{"formula": "gaseous SnCl3(OAc)⁻", "case": "doublet, anion of: (acetato)trichlorotin", "xc": "ωB97X-D3(BJ)", "shortest distance from the central tin atom to a ligand chlorine atom [Å]": 2.399, "longest Sn–Cl distance from the central atom to a ligand [Å]": 2.481, "shortest distance from the central tin atom to a ligand oxygen atom [Å]": 2.091, "longest Sn–O distance from the central atom to a ligand [Å]": 2.668, "smallest Cl–Sn–Cl bond angle [degrees]": 98, "maximum Cl-Sn-Cl angle [degrees]": 161}